According to r2SCAN, Ba2B2O5 (Pbcn) has a bulk modulus of 80 GPa. At the r2SCAN+U level, V13O16 (I-42m) shows a largest atomic moment of 1.99 μB, a magnetisation of 0.09 T, a size of the spin polarisation at Fermi level of 4 % and a lead of parallel spins over the best other order of -155 meV per magnetic atom. According to HSEsol, In32Sn7SeS32 (R3) has a volume of 26 Å³ per atom. According to PBEsol, Ni4GeSi7 (P-43m) has a density of 5.24 g/cm³, an energy above competing phases of 25 meV/atom and a states at Fermi level of 0.32 per eV per atom. According to r2SCAN, TlV8Se14S2 (Pm) has an energy of formation of -0.9 eV per atom. At the r2SCAN level, Ac2ScGaO6 (P21/c) shows a volume of 13 Å³ per atom. At the a search for surface states (r2SCAN+rVV10) level, B1 PbS shows a calculated reach of empty surface states into the gap of 0.00 eV, a calculated reach of filled surface states into the gap of 0.00 eV and a calculated part of the gap that surface states fill of 0.00 eV. According to r2SCAN+rVV10, a BaCa4Te5(10-17) slab (R-3m) has a surface energy of 0.5 J/m². According to r2SCAN, Ca6Cd2As2S5 (R-3m) has a shear modulus of 38 GPa and a Young's modulus of 94 GPa. At the r2SCAN level, Nb10NiSi5 (I422) shows a volume of 16 Å³ per atom. According to r2SCAN, ThCr2Si2-type ScCo2Si2 has a bulk modulus of 172 GPa. At the r2SCAN level, BaBi2Se4 (Imma) shows a net moment of 0.0 μB per atom. At the r2SCAN level, TbNi2Si3 (I4/mmm) shows an energy of formation of -0.7 eV per atom. At the r2SCAN level, Cs4NaSnWO3F9 (R3m) shows a volume of 19 Å³ per atom. At the r2SCAN level, an Y5TaWO12(02-1) slab (P-1) shows a surface energy of 1.3 J/m². According to r2SCAN, Cs2Rb6K4Na2Si4Te3F24 (R-3m) has a shear modulus of 7 GPa and a Young's modulus of 20 GPa. At the HSE06+D3 level, CsAl3Sb2Te2 (P4_2/mmc) shows a calculated least direct gap of 1.70 eV, a calculated band gap with spin-orbit coupling of 1.50 eV, a density of 4.71 g/cm³ and an energy above competing phases of 25 meV/atom. At the r2SCAN+rVV10 level, a KBaHgSeSF(102) slab (Pmmn) shows a surface energy of 0.4 J/m². According to r2SCAN+rVV10, CsAsS3 (Cmce) has an elongation of the equilibrium shape of 1.06, a flatness of the equilibrium shape of 1.28, a share of the equilibrium shape on its main form of face of 40 %, a mean surface energy of the equilibrium shape of 0.18 J/m² and a formation energy of a 5 nm particle of -0.615 eV per atom. According to r2SCAN+rVV10, Th2CSe (R-3m) has a bulk modulus of 121 GPa. According to r2SCAN, Ni11Pt20Cu4Au4Zn3 (Cmmm) has a volume of 14 Å³ per atom. According to r2SCAN, La2RhO4 (I4/mmm) has a largest atomic moment of 0.70 μB, a magnetisation of 0.00 T, a size of the spin polarisation at Fermi level of 0.00 % and a lead of parallel spins over the best other order of -5 meV per magnetic atom. At the r2SCAN+rVV10 level, Cu2HgSnTe4 (I-42m) shows an energy of formation of -0.2 eV per atom. According to r2SCAN+rVV10, La9In3C2 (P-3m1) has a bulk modulus of 46 GPa.